First-principles data

According to r²SCAN, trigonal Zr3Ni5Pd4 (No. 164) has a shear modulus G of 77 GPa and a tensile modulus of 202 GPa.
According to r2SCAN+rVV10, trigonal LaCdPSe (No. 156) has a magnetic moment per atom of 0.00 Bohr magnetons per atom.
At the r²SCAN level, hexagonal YNb3O6 (No. 182) shows an atomic volume of 13.0 Å^3/atom.
At the r²SCAN level, cubic AgReO3 (No. 201) (remark: the magnetic order is undecided) shows a magnetic moment per atom of 0.06 Bohr magnetons per atom.
According to r2SCAN+rVV10, the (102) orthorhombic La3GeTe2 surface (No. 70) has an electron work function of 3.01 eV.
At the optB86b-vdW level, YGeTe (P4/nmm) shows an atomic volume of 24.9 Å^3/atom.
According to r2SCAN+rVV10, the (101) monoclinic Cs6As2Se7 surface (No. 11) (remark: about 0.5 eV less on a face of like energy) has a CBM depth below vacuum (semi-local functional) of 2.76 eV and an ionization energy (IE) calculated with a semilocal XC functional of 4.21 eV.
At the r²SCAN level, the (110) alpha-Na2MoO4 surface shows a surface energy σ of 0.64 J m-2.
According to r²SCAN, orthorhombic MnCo6Al5 (No. 65) has a ΔHf of -0.46 eV atom⁻¹.
At the r²SCAN level, tetragonal FeCo4 (No. 87) shows a shear modulus G of 110 GPa and a tensile modulus of 279 GPa.
At the HSE06 level, triclinic Mg8Hg3ReTe12 (No. 1) shows a theoretical electronic band gap of 1.55 eV.
At the HSE06 level, MgV2O3 (Immm) shows a ΔHf of -2.59 eV atom⁻¹.